Simulation summary

Calculations on the aqueous cleavage of the Si-O bond of Si(CF3)(OH)2-OSiH3 (a cluster model of a low-k film or a silane's monolayer) by F⁻ (explicit solvation by 3 further H2O, 1 mol dm⁻³ etchant, by an associative mechanism) with LC-ωPBE-D3(BJ)/SMD//B3LYP-D4 (remark: this method missed its lab check; the change with temperature is unreliable) yield a common logarithm of the transition-state theory (TST) rate per bond per second in 1 molar etchant at 80 °C of 0.6.
Calculations on the complex formed by boron incorporated on the silicon sublattice and phosphorus incorporated on the silicon sublattice in hafnium(IV) silicate (I4_1/amd, No. 141) (charge +1, spin 1/2, about Cs symmetry, nucleus: Hf with 8 O at 2.06 to 2.32 Å, 2.32 Å from the atom with the most spin) with r²SCAN on HSE06 geometries (remark: the isotropic part lacks core polarization) yield an A_iso(¹⁷⁷Hf) of -10.5 MHz and a ¹⁷⁷Hf anisotropic hyperfine parameter b (A∥ = a + 2b) of -0.68 MHz.
With r2SCAN, we obtain for an In atom (bonded to 5 O; 2.74 Å from the defect) at interstitial H (charge +1; as a hydroxyl; nearest metals In at 2.5 Å, Ga at 2.6 Å, Zn at 2.6 Å, In at 2.6 Å and In at 2.7 Å) in a-In–Ga–Zn–O with cation ratio In:Ga:Zn = 3:1:1 (remark: such values missed their lab check, which had only other elements; a learned potential made the glass) a C_Q(¹¹⁵In) of 130 MHz and an electric field gradient asymmetry parameter of 0.79.
Calculations on Al(N(CH3)2)3 adsorbed on Al/Ni-terminated NiAl(110) precovered with 6.1 Cl per nm² (1.64 nm² cell) with rev-vdW-DF2 (remark: the search may have missed a lower arrangement of the layer) yield a net adsorbate charge (Bader partitioning of the electron density) of -0.17 e, a work-function difference between the surface with and without the adsorbate of -0.68 eV and a highest unscaled harmonic adsorbate frequency ω_max of 3049 cm⁻¹.
Calculations on an O atom (neighbours Zn at 1.93 Å (which has 4 O), Zn at 1.97 Å (4 O), Zn at 1.99 Å (4 O), Zn at 2.02 Å (5 O)) in amorphous ternary oxide containing gallium and zinc in a mole ratio of 1 to 5 (sample from quench run 7, no defects, structurally rearranged to lower energy, line broadening of 1 eV, absolute energy scale set by the measured peak of ZnO) with r²SCAN with a full core hole (remark: such values missed their lab check; a learned potential made the glass) yield an oxygen K-edge photoabsorption onset (defined by σ reaching 0.25 Mb) of 532.06 eV, an E_centroid (O K-edge XAS, 528–548 eV) of 538.66 eV, an O K-edge XANES peak energy (peak 1 of 4) of 533.6 eV, an O K-edge NEXAFS peak energy (2nd peak out of 4) of 535.9 eV, a position of the 3rd of 4 oxygen K-edge X-ray absorption peaks of 541.1 eV and an O K-edge XAS peak position (4th of 4 peaks) of 544.9 eV.
With B3LYP-D4/C-PCM, we obtain for the first transition state in the aqueous cleavage of the Si-C bond of Si(OH)2F-CH2SiH3 (a cluster model of SiC or SiCO) by water (helped by ethylenediamine) (3 further explicit waters, etchant at 1 mol/L, associative path; at this point: Si-O forms and 2 H transfers) a Si–C_LG distance (LG: leaving group) of 1.871 angstrom, an abs(ν_imag) of 32 cm⁻¹, an interatomic distance r(Si-O) for the developing bond of 2.042 angstrom and an angle between the incoming and leaving groups at the reaction center of 89 deg.
Calculations on the band of the rock of CH3 bonded to N (mixed with the antisymmetric deformation of CH3 bonded to N; the highest in wavenumber of 3 such; 3 modes per cell) at the reacting site after the step Si-H* + Hf(NMe2)4 → Si-Hf(NMe2)3* + HNMe2 on (0001) face of 4H-SiC with each surface silicon capped by a single hydrogen atom (lateral cell size 1.0 nm²) with r²SCAN+rVV10 (remark: the product may have lower forms) yield a participation of the named motion in the band of 66 %.
Calculations on the band of the bend of CH bonded to two C, Pt and Ru (mixed with the twist of CH2 bonded to C and Ru; the 3rd highest in wavenumber of 8 such; one mode per cell) at the reacting site after the step Pt(MeCp)Me3 → C9H15Pt* + H* (Pt(MeCp)Me3 dissociates at a C-H bond of the ring's methyl) on bare Ru(0001) surface (lateral cell size 1.0 nm²) with PBEsol (remark: such values missed their lab check in r2SCAN+rVV10; the product may have lower forms) yield a harmonic frequency of 1163 cm⁻¹.